According to LDA, Co1 Hf1 Ir1 Sc1 (F-43m) (remark: doubtful: it includes the strain energy of another functional's geometry) has a formation enthalpy of -0.72 eV atom⁻¹.
At the r2SCAN level, a neutral Ni vacancy (V(Ni)) (site 2 of 3) in Al6 Ni5 Pt1 (Cmmm) (36-atom supercell) shows an electronic DOS in a window of about ±0.4 eV centered on the Fermi energy of 0.403 states/eV per atom.
At the DD-PBE0 level, a neutral Cu antisite on the Hf site (Cu(Hf)) in Cu1 Hf1 In1 Se3 (Cmcm) (36-atom supercell) shows a calculated widest DOS gap near the Fermi level E_F of 0.607 eV and a calculated energy separation between the highest filled and lowest empty states of 0.000 eV.
At the HLE17 level, the (110) surface of ScZrN2 (P4/mmm) (9.0 Å film) shows a calculated band gap of 0.00 eV.
At the r2SCAN+D3(BJ) level, Mo1 Se8 Ti2 W1 (Imm2) shows a lattice constant a of 3.382 Å, a b of 25.71 Å and a c-axis length of 5.859 Å.
According to mBEEF, a Ga substitutional on Mg (Ga(Mg)) in Mg1 O3 V1 (Cmcm) (substitution level 1/6) (remark: doubtful: it includes the strain energy of another functional's geometry) has an energy of substitution of 3.53 eV.
At the PBEsol level, a neutral C vacancy (V(C)) in C3 Nb5 Ti1 (R3) (36-atom supercell) shows an electronic DOS in a window of about ±0.4 eV centered on the Fermi energy of 0.634 states/eV per atom.
At the PBEsol level, Co1 Cu2 In2 (Fmmm) shows a volume of 15.8 Å3/atom.
According to HSE06, the Mo1 Ni1 Si1(100) surface (Pnma) (8.9-Å-thick slab) has a calculated band gap of 0.00 eV.
At the LDA level, Nb2GaC MAX phase (P63/mmc) shows an electronic DOS in a window of about ±0.4 eV centered on the Fermi energy of 0.401 states/eV per atom.
According to r2SCAN+D3(BJ), a Pb substitutional on Li (Pb(Li)) (site 1 of 2) in H1 Li3 O4 Te1 (P21/m) (substitution level 1/12) has a lattice constant a of 5.431 Å, a b of 6.466 Å, a c-axis length of 6.956 Å, a mean distance between the dopant and its 4 nearest neighbours of 2.366 Å and a lattice volume change on a per-atom basis of 14.04 %.
At the PET-MAD-S 1.6 (machine-learned potential) level, a neutral W vacancy (V(W)) in C4 W1 Zr3 (R-3m) (32 atoms per supercell, pure elements as reference) shows a formation energy of 4.13 eV.
At the TM level, Nb1 Se8 Zr3 (R-3m) shows an electronic DOS in a window of about ±0.4 eV centered on the Fermi energy of 0.349 states/eV per atom.
According to HSE06, the (11-20) surface of GaAlAs2 (P-3m1) (11.2 Å film) has a calculated band gap of 0.00 eV.
At the TM level, a slab model of the (001) surface of Ge1 S2 Sc3 (~11 Å thick ({110} of the parent cubic lattice), outermost Sc replaced by Y) shows an electronic DOS in a window of about ±0.2 eV centered on the Fermi energy of 0.429 states/eV per atom.
At the PBEsol level, Ag2 Cu2 O6 Te1 (C2/m) (remark: not the ground state) shows a net magnetization of 0.17 Bohr magnetons per atom.